With PBEsol, we obtain for orthorhombic As2O5 [No. 43] (-1.2% biaxial strain in the (100) plane) a longest distance from As to its first shell of neighbours of 1.778 Å and a strain normal to the (100) plane of 0.950 %.
With PBEsol, we obtain for orthorhombic ordered MnP0.5As0.5 [No. 31] a longest distance from As to its first shell of neighbours of 2.743 Å.
Calculations on orthorhombic In2AlP2As [No. 44] with PBEsol yield a longest distance from As to its first shell of neighbours of 2.630 Å.
Calculations on monoclinic Ga5AlP5As [No. 8] (at 1 GPa) with LDA yield a longest distance from As to its first shell of neighbours of 2.426 Å and a change in volume of -1.196 %.
Calculations on monoclinic ordered Ga0.625Al0.375As0.25Sb0.75 [No. 6] (+2.4% uniaxial strain along [010]) with PBEsol yield a longest distance from As to its first shell of neighbours of 2.559 Å and a mean transverse strain of -0.635 %.
With PBEsol, we obtain for arsenopyrite (FeAsS) (-1% biaxial strain in the (100) plane) a longest distance from As to its first shell of neighbours of 2.385 Å and a strain normal to the (100) plane of 0.347 %.
Calculations on orthorhombic ordered In0.5Al0.5P0.5As0.5 [No. 25] (+1.5% biaxial strain in the (001) plane) with PBEsol yield a longest distance from As to its first shell of neighbours of 2.610 Å and a strain normal to the (001) plane of -1.683 %.
With r2SCAN, we obtain for orthorhombic GaAl2B2As5 [No. 44] (-3% uniaxial strain along [100]) a longest distance from As to its first shell of neighbours of 2.401 Å and a mean transverse strain of 0.547 %.
Calculations on monoclinic Co3Ni3P2As4 [No. 8] (-0.8% biaxial strain in the (010) plane) with PBEsol yield a longest distance from As to its first shell of neighbours of 2.467 Å and a strain normal to the (010) plane of 0.857 %.
With PBEsol, we obtain for monoclinic FeAs4 [No. 15] (+1.5% biaxial strain in the (100) plane) a longest distance from As to its first shell of neighbours of 2.571 Å and a strain normal to the (100) plane of -0.817 %.
Calculations on Nb6As5P [C2] (+2% biaxial strain in the (001) plane) with PBEsol yield a longest distance from As to its first shell of neighbours of 2.676 Å and a strain normal to the (001) plane of -0.798 %.
With LDA, we obtain for monoclinic ordered In0.25Ga0.5Al0.25As [No. 8] (-0.75% uniaxial strain along [001]) a longest distance from As to its first shell of neighbours of 2.600 Å and a mean transverse strain of 0.197 %.
Calculations on monoclinic ordered GaP0.25As0.5Sb0.25 [No. 6] (-3.6% biaxial strain in the (001) plane) with PBE yield a longest distance from As to its first shell of neighbours of 2.508 Å and a strain normal to the (001) plane of 2.187 %.
Calculations on orthorhombic ordered Ga0.25Al0.75As [No. 38] (-2.4% biaxial strain in the (100) plane) with PBEsol yield a longest distance from As to its first shell of neighbours of 2.449 Å and a strain normal to the (100) plane of 1.639 %.
With PBE, we obtain for H2PbFe2As2O10 [C2/m] (-3% biaxial strain in the (100) plane) a longest distance from As to its first shell of neighbours of 1.766 Å and a strain normal to the (100) plane of 2.416 %.
With PBEsol, we obtain for monoclinic In2Al2BAs5 [No. 8] (-3% biaxial strain in the (001) plane) a longest distance from As to its first shell of neighbours of 2.618 Å and a strain normal to the (001) plane of 2.656 %.
With r2SCAN, we obtain for GaB5As6 [Pmm2] (-1% uniaxial strain along [001]) a longest distance from As to its first shell of neighbours of 2.317 Å and a mean transverse strain of 0.220 %.
With PBEsol, we obtain for MnFeGaAs [P21] (+2.25% biaxial strain in the (010) plane) a longest distance from As to its first shell of neighbours of 3.050 Å and a strain normal to the (010) plane of -1.694 %.
Calculations on monoclinic ordered GaP0.4As0.4Sb0.2 [No. 8] (-3% biaxial strain in the (001) plane) with PBEsol yield a longest distance from As to its first shell of neighbours of 2.445 Å and a strain normal to the (001) plane of 2.260 %.
Calculations on WMoP2As2 [Cm] (-1% biaxial strain in the (100) plane) with r2SCAN yield a longest distance from As to its first shell of neighbours of 2.614 Å and a strain normal to the (100) plane of 0.503 %.
Calculations on monoclinic InTaAs2Cl2 [No. 6] (+0.8% biaxial strain in the (001) plane) with PBE+D3(BJ) yield a longest distance from As to its first shell of neighbours of 2.667 Å and a strain normal to the (001) plane of -0.266 %.
With PBE+D3(BJ), we obtain for orthorhombic PAsO4 [No. 62] (-2.4% biaxial strain in the (001) plane) a longest distance from As to its first shell of neighbours of 1.838 Å.